First-principles data

At the r2SCAN level, a neutral In monovacancy in AlIn2GaO6 in P-6m2, hexagonal (supercell size: 40 atoms) shows a total magnetization of the cell of 3 Bohr magnetons and a largest atomic spin magnetic moment of 0.368 Bohr magnetons.